Computed values

VASP (HSE06 single points, Freysoldt) gives fourfold-coordinated vacancy adjacent to Sr in HfO2 at Δμ(O) = −3 eV a trap depth of the first electron of 1.81 eV, a lattice relaxation energy for the first electron of 1.20 eV and an effective U of 0.627 eV.